Calculated properties

When RbCu4S3 in P4/mmm is calculated with DFT-r2SCAN, the bulk resistivity at room temperature is 86.8 μΩ-cm. When sodium hexafluoroantimonate (NaSbF6) in R-3 is calculated with DFT-r2SCAN, the electron Fröhlich coupling constant α is 4.38, the binding energy of the large electron polaron is 207.3 meV, the average energy of the polar LO modes is 44 meV, the high-frequency dielectric constant ε_∞ used in the polaron model is 1.86 and the ε_static (polaron model input) is 3.6. We ran PBEsol with the coupling to phonons on LiPtTe in F-43m and found that its electronic heat capacity coefficient γ_el is 5.52 mJ/(mol K²). When Pb(HCO2)2 in P21/c is calculated with DFT-HSE06, the calculated minimum direct energy gap is 5.04 eV. When TlInI2 in Amm2 is calculated with DFT-HSE06, the calculated E_g is 1.97 eV. We ran time-dependent LDA on plutonium trichloride (PuCl3) in P63/m and found that its position of the main maximum of −Im(1/ε) in TD-DFT is 27.9 eV. When NiGeSe in P21/c is calculated with r2SCAN+rVV10, the heat of formation is -0.35 eV per atom. We ran DFT-HSE06 on NaSnN in P63mc and found that its calculated minimum direct energy gap is 2.10 eV.